{"formula": "Cs2ThCl4Br2", "sg": "C2/m", "xc": "r²SCAN", "avg. NN distance (Br) [Å]": 2.858}
{"formula": "CsVOBr₃Cl", "sg": "No. 1", "xc": "r²SCAN", "avg. NN distance (Br) [Å]": 2.445}
{"formula": "Cs2Ga2BrCl5", "sg": "P1", "xc": "PBEsol", "avg. NN distance (Br) [Å]": 2.397}
{"formula": "Ca₂Br₇Cl", "sg": "No. 1", "xc": "r²SCAN", "avg. NN distance (Br) [Å]": 2.663}
{"formula": "CaTlInBrCl₃", "sg": "No. 8", "xc": "r²SCAN", "avg. NN distance (Br) [Å]": 2.940, "avg. NN distance (Cl) [Å]": 2.712}
{"formula": "Tl2In2BrCl5", "sg": "P1", "xc": "PBEsol", "avg. NN distance (Br) [Å]": 2.674}
{"formula": "Ag2Pb2BrCl5", "sg": "Cm", "xc": "PBEsol", "avg. NN distance (Br) [Å]": 2.845, "avg. NN distance (Cl) [Å]": 2.604}
{"formula": "K2CdBrCl3", "sg": "Cm", "xc": "HSE06", "avg. NN distance (Br) [Å]": 2.860, "avg. NN distance (Cl) [Å]": 2.615}
{"formula": "CsTaOBr₂Cl₂", "sg": "No. 5", "xc": "r²SCAN", "avg. NN distance (Br) [Å]": 2.562}
{"formula": "WTlOBr₄", "sg": "No. 12", "xc": "r²SCAN+rVV10", "avg. NN distance (Br) [Å]": 2.516}
{"formula": "HfCl₂IBr", "sg": "No. 7", "xc": "HSE06+D3", "avg. NN distance (Br) [Å]": 2.452, "avg. NN distance (I) [Å]": 2.672}
{"formula": "Cs₂SeF₂Br₂Cl₂", "sg": "No. 69", "xc": "r²SCAN", "avg. NN distance (Br) [Å]": 2.603}
{"formula": "Mo₂O₂Br₇Cl", "sg": "No. 1", "xc": "r²SCAN+D3(BJ)", "avg. NN distance (Br) [Å]": 2.458}
{"formula": "Rb₂ZrClI₃Br₂", "sg": "No. 8", "xc": "HSE06", "avg. NN distance (Br) [Å]": 2.613, "avg. NN distance (I) [Å]": 2.888}
{"formula": "KRb3Br3ClF4", "sg": "Amm2", "xc": "r²SCAN", "avg. NN distance (Br) [Å]": 2.328}
{"formula": "Fr₂PI₃Br₂", "sg": "No. 8", "xc": "HSE06", "avg. NN distance (Br) [Å]": 2.383, "avg. NN distance (I) [Å]": 2.825}